DFT results

Task: estimate the LDA result for rock-salt LiCl in Fm-3m (+4.5% biaxial strain in the (110) plane).
Answer: total (electronic + ionic) dielectric constant 17
Experiment gives unstrained LiCl (NaCl structure, Fm-3m) a static permittivity of 11.12 (75 K).

Q: What does PBEsol give for rhombohedral ordered AlP0.5As0.5 in R3m?
A: The total (electronic + ionic) dielectric constant is 11.

Task: estimate the PBEsol result for fluorite-type SrCl2 in Fm-3m (+1% biaxial strain in the (001) plane).
Answer: total (electronic + ionic) dielectric constant 8
Experiment gives unstrained SrCl2 (Fm-3m) a static permittivity of 9.19 (298 K).

Task: estimate the PBEsol result for trigonal Cd2MgS3 in P3m1.
Answer: total (electronic + ionic) dielectric constant 9

Q: What does PBEsol give for vacancy-ordered double perovskite Rb2SnCl6 in Fm-3m (-1.5% uniaxial strain along [110])?
A: The total (electronic + ionic) dielectric constant is 8.

Task: estimate the PBEsol result for hexagonal GaP (remark: doubtful).
Answer: total (electronic + ionic) dielectric constant 12
As measured, GaP (zincblende, F-43m) has a static permittivity of 11.02.

Q: What does PBE give for trigonal ZnS in P3m1?
A: The total (electronic + ionic) dielectric constant is 9.
When ZnS (cubic, F-43m) is measured, the static permittivity is 8.37 (single crystal, 298 K).

Q: What does PBEsol give for trigonal Cd5ZnS6 in P3m1 (+0.5% biaxial strain in the (0001) plane) (remark: doubtful)?
A: The total (electronic + ionic) dielectric constant is 10.

Q: What does PBE give for InAl3N4 in P3m1?
A: The total (electronic + ionic) dielectric constant is 10.

Task: estimate the PW91 result for half-Heusler TiNiGe in F-43m.
Answer: total (electronic + ionic) dielectric constant 29

Q: What does PBE give for chalcopyrite BeSiN2 in I-42d (-1.2% uniaxial strain along [001])?
A: The total (electronic + ionic) dielectric constant is 9.

Q: What does r2SCAN give for tetragonal ZrTiCo2As2 in P-4m2?
A: The total (electronic + ionic) dielectric constant is 28.